r2SCAN on r2SCAN+rVV10 geometries run on low-cristobalite SiO2 (101) facet carrying trimethylsilyloxy groups at 2.4/nm² and OH at 2.4/nm², reacted benzaldehyde (turned into C8H9O (with CH3 from the slab, on Si)), surface concentration Γ = 0.61 nm⁻² (remark: one of several forms of this termination; other products may be lower) finished: adsorbate-induced vacuum level shift relative to the adsorbate-free surface = -0.06 eV